Simulation summary

When CsAu3Cd4 [P4/mmm] is calculated with r2SCAN+rVV10, the formation energy from the elements is -0.2 eV/atom.
We ran r2SCAN+rVV10 on RbCrSe2 [R-3m] and found that its formation energy from the elements is -1.1 eV/atom.